Calculated properties

- Pd2Si in #189, stoichiometric composition: RPBE + transition-state theory with r2SCAN vibrations (remark: the same calculation in r2SCAN missed its lab check on diffusion in compounds; the vibrations may not be converged with the k-points; the crystal distorts easily, so it may depend on the cell; may be far off, as the crystal is nearly unstable; a lower path may exist) log10[D_f.u. (cm² s⁻¹)] for net mass transport, not tracer diffusion, at 100 °C, ∥ c -25.1, log10[D_f.u. (cm² s⁻¹)] for net mass transport, not tracer diffusion, at 300 °C, ∥ c -17.7, log10[D_f.u. (cm² s⁻¹)] for net mass transport, not tracer diffusion, at 400 °C, ∥ c -15.7